Computed values

palladosilicide (Pd₂Si) was studied in r2SCAN+SOC (remark: not checked against measurements), where its ballistic conductance per unit area across the (0001) plane equals 0.480 ×10¹⁵ S/m², its ballistic conductance per unit area across the (101̄0) plane equals 0.356 ×10¹⁵ S/m², its ballistic conductance per unit area across the (112̄0) plane equals 0.364 ×10¹⁵ S/m², its ballistic conductance per unit area across the (101̄1) plane equals 0.442 ×10¹⁵ S/m² and its ⟨G/A⟩ in the ballistic limit, averaged over all plane normals equals 0.399 ×10¹⁵ S/m².
SrAu₂Ga₂ [P4/nmm] (DFT-r2SCAN optimised crystal structure) was studied in GGA-PBEsol, where its ballistic conductance per unit area across the (001) plane equals 0.310 ×10¹⁵ S/m², its ballistic conductance per unit area across the (100) plane equals 0.655 ×10¹⁵ S/m², its ballistic conductance per unit area across the (110) plane equals 0.616 ×10¹⁵ S/m², its ballistic conductance per unit area across the (101) plane equals 0.627 ×10¹⁵ S/m² and its ballistic conductance per unit area across the (111) plane equals 0.602 ×10¹⁵ S/m².